First-principles data

1. CeSc(BO3)2 (R-3): r²SCAN+U 5d orbital population per Ce atom (occupied states) 1.0, Ce 5d-band center vs. VBM (occupied states) -5.29 eV, 4f orbital population per Ce atom (occupied states) 1.2, Ce 4f-band center vs. VBM (occupied states) -0.29 eV, 3d orbital population per Sc atom (occupied states) 1.1, Sc 3d-band center vs. VBM (occupied states) -5.31 eV